{"formula": "an isolated pair of neutral Ag and Sb atoms", "case": "lowest electronic state found, relative to the separate atoms", "xc": "scalar-relativistic LDA", "remark": "not checked against measurements", "pair potential V(r) at r = 2.4 Å [eV]": -2.325}